{"formula": "Ga2FeMn", "sg": "P4/mmm, tetragonal", "case": "double counting: fixed, kelvin: 600", "xc": "r²SCAN+DMFT at 600 K with a fixed double counting, paramagnetic", "paramagnet's gap by DMFT [eV]": 0.0, "paramagnet's largest lasting local moment along one axis by DMFT [μB]": 2.78, "largest instantaneous local moment along one axis by DMFT [μB]": 3.13}
{"formula": "spinel LiTi2O4", "sg": "Fd-3m", "case": "double counting: following, kelvin: 600", "xc": "r²SCAN+DMFT at 600 K, paramagnetic", "paramagnet's gap by DMFT [eV]": 0.0, "mass enhancement by DMFT": 1.45}
{"formula": "CaNiC2O6", "sg": "R-3, rhombohedral", "case": "double counting: following, kelvin: 600", "xc": "r²SCAN+DMFT at 600 K, paramagnetic", "paramagnet's gap by DMFT [eV]": 6.2, "paramagnet's largest lasting local moment along one axis by DMFT [μB]": 1.90, "largest instantaneous local moment along one axis by DMFT [μB]": 1.91}
{"formula": "V2TiLi2O6", "sg": "C2/m, monoclinic", "case": "double counting: following, kelvin: 600", "xc": "r²SCAN+DMFT at 600 K, paramagnetic", "paramagnet's gap by DMFT [eV]": 1.2, "paramagnet's largest lasting local moment along one axis by DMFT [μB]": 1.89, "largest instantaneous local moment along one axis by DMFT [μB]": 2.11}